Computed values

With HSE06@PBE, we obtain for In2Al3NP4 (Cm, no. 8) ((010) plane strained biaxially by +2%, remaining dimensions unchanged) a computed direct band gap of 1.186 eV.
Calculations on Ta2As3 (Pnma) with DFT (LDA) yield a computed energy gap of 0.0 eV.
Calculations on NaBaSnBiO6 (F-43m, no. 216) with PET-OMat-S (machine-learned potential) yield a volume of 15 A^3/atom.
With r2SCAN+D3(BJ), we obtain for β-GaS (P63/mmc) (-1.5% biaxial strain in the (0001) plane) a lowest optical-branch frequency at the BZ center (negative for an imaginary mode) of 21.90 cm⁻¹.
With DFT-PBEsol, we obtain for rock-salt tin antimonide (under uniaxial strain of +1% in the [001] direction, other dimensions fixed) a lowest optical-branch frequency at the BZ center (negative for an imaginary mode) of 68.22 cm⁻¹.
With WC, we obtain for SrPbTi2O6 (Pmm2, no. 25) (remark: doubtful) a CBM effective mass of 0.67 mₑ.
Calculations on Ti2TaCo3 (Cm) with EAM (force field) yield a lowest optical-branch frequency at the BZ center (negative for an imaginary mode) of 84.63 cm⁻¹.
With WC, we obtain for Tl3ClBr2 (P-6m2, no. 187) a hole eff. mass (directional harmonic avg.) of 0.421 mₑ.
Calculations on Nb3RuN4 (P3m1, no. 156) (+0.75% (0001) biaxial strain) with DFT-PBE yield a density of states within about 0.2 eV of the Fermi energy of 0.442 states/eV per atom.
Calculations on Bi3SbTe6 (R3m, no. 160) with r2SCAN+rVV10 yield a computed energy gap of 0.5 eV.
With rev-vdW-DF2, we obtain for Ti4SeTe7 (P3m1) a computed energy gap of 0.0 eV.
With GW (G0W0 from PBE), we obtain for ordered Si0.5Ge0.5O2 (Cmmm, no. 65) ((001) plane strained biaxially by -2.25%, remaining dimensions unchanged) a computed direct band gap of 6.280 eV.